Computed values

PET-OMAD-S (machine-learned potential) predicts that CdMgO₃Zn (P3m1, no. 156) (under uniaxial strain of +4.5% in the [0001] direction) has a ΔE vs. the undeformed cell of 14.04 meV atom⁻¹ and a tension-positive uniaxial stress of 7.897 GPa. MACE-MPA-0 (machine-learned potential) predicts that Co₅NiPd (Cm, no. 8) (-1% (001) biaxial strain) has a ΔE vs. the undeformed cell of 2.262 meV atom⁻¹ and an average in-plane stress (tensile positive) of -3.138 GPa. DFT (PBE) predicts that Hg₂STe (P-4m2, no. 115) ((001) in-plane biaxial strain of +1%, no out-of-plane cell relaxation) has a ΔE vs. the undeformed cell of 1.619 meV atom⁻¹ and an average in-plane stress (tensile positive) of 0.827 GPa. PBE+D3(BJ) gives AlB₂N₂P (Cm, no. 8) (-1.5% strain along the [001] axis, no transverse cell relaxation) a ΔE vs. the undeformed cell of 1.540 meV atom⁻¹ and a tension-positive uniaxial stress of -2.475 GPa. DFT (PBEsol) gives LaO₈ScTa₂ (Cm, no. 8) (-1% (001) biaxial strain) a ΔE vs. the undeformed cell of 2.162 meV atom⁻¹ and an average in-plane stress (tensile positive) of -2.430 GPa. PET-OMAD-S (machine-learned potential) predicts that trigonal tellurium (under uniaxial strain of -1.5% in the [11-20] direction) has a ΔE vs. the undeformed cell of 0.838 meV atom⁻¹ and a tension-positive uniaxial stress of -0.450 GPa. PET-OMAD-S+D3(BJ) (machine-learned potential) gives Sc5In2GaN8 (Cm) (+1.5% uniaxial strain along [100], other dimensions held) a ΔE vs. the undeformed cell of 3.050 meV atom⁻¹ and a tension-positive uniaxial stress of 5.852 GPa. PBE+D3(BJ) predicts that α-tin(II) oxide (+1.6% (001) biaxial strain) (remark: doubtful) has a ΔE vs. the undeformed cell of 3.990 meV atom⁻¹.